DFT results

compound, system, functional, remark, Fermi level above the monoclinic HfO2 VBM at which charge states +1 and 0 have equal formation energy [eV]
an O vacancy near the interface of monoclinic HfO2(001) on amorphous SiO2, "0.2 Å into the monoclinic HfO2 from interface 1, at a site bonded to 2 Hf + 1 Si", DFT-r2SCAN, one site in one model; a metastable level in HSE06; the same calculation in HSE06 missed its lab check, 1.97